DFT results

elemental silicon-I, Zn_Si–Zn_Si center, charge -1, spin 1/2, about C2h symmetry, nucleus: Si with 1 Zn at 2.33 Å and 3 Si at 2.33 to 2.36 Å, 4.02 Å from the atom with the most spin, mean of 2 alike
functional: DFT-HSE06
remark: probably depends on the cell's size; rough, as it's sensitive to the k-mesh; the isotropic part lacks core polarization
²⁹Si principal hyperfine coupling constant (smallest in magnitude): 7.53 MHz
middle principal silicon-29 HFC value by magnitude: 9.30 MHz
largest-magnitude principal value of the ²⁹Si hyperfine tensor: 10.5 MHz

4H-carborundum, C_i–O_i center, 4H polytype, charge +1, spin 1/2, about Cs symmetry, nucleus: Si with 4 C at 1.86 to 1.88 Å, 2.76 Å from the atom with the most spin, mean of 2 alike
functional: DFT-HSE06
remark: the isotropic part lacks core polarization
²⁹Si principal hyperfine coupling constant (smallest in magnitude): -86.2 MHz
middle principal silicon-29 HFC value by magnitude: -86.8 MHz
largest-magnitude principal value of the ²⁹Si hyperfine tensor: -106 MHz

α-quartz silicon(IV) oxide, P_Si–H_i center, charge +1, spin 1/2, about C1 symmetry, nucleus: Si with 4 O at 1.59 to 1.68 Å, 2.83 Å from the atom with the most spin
functional: DFT-HSE06
remark: this charge is never the stable one; the isotropic part lacks core polarization
²⁹Si principal hyperfine coupling constant (smallest in magnitude): 1.61 MHz
middle principal silicon-29 HFC value by magnitude: 3.65 MHz
largest-magnitude principal value of the ²⁹Si hyperfine tensor: 3.88 MHz